Simulation summary

When the (001) surface of Mg4HgCd11Te16 [I-42m] is calculated with r²SCAN, the surface formation energy is 0.6 J/m2.

We ran HSE06 on CaGa(HAsO₄)(AsO₄)·2H₂O [P2₁] and found that its calculated bandgap energy is 5.3 eV.

We ran r²SCAN on CoSi15N32 [R-3] and found that its E_f is -0.6 eV/atom.

We ran r²SCAN on V3Mn3Si2 [R32] and found that its density is 6.45 g/cm3, its E_hull (compound itself excluded from the hull) is 33 meV/atom, its atomization energy per atom is 4.52 eV/atom and its density of states at the Fermi level is 0.65 per eV per atom.

We ran r²SCAN, against HSE06's band edges on substitutional Sc on the Mg site in CaIrO3-type MgGeO₃ and found that its donor level below the CBM is 0.02 eV and its deepest defect level measured from the nearest band edge is 0.02 eV.

We ran r²SCAN on the (010) surface of TmAgW2O8 [P2/c] (remark: 4f levels left out) and found that its electron affinity E_ea calculated with a semilocal XC functional is 3.97 eV and its semilocal IP is 6.23 eV.

When KSc₃Se₄ [P6₃/mmc] is calculated with r²SCAN+rVV10, the shear modulus μ is 35 GPa and the E-modulus is 87 GPa.

We ran r²SCAN on Hf₅N₂ [C2/c] and found that its K_0 is 174 GPa.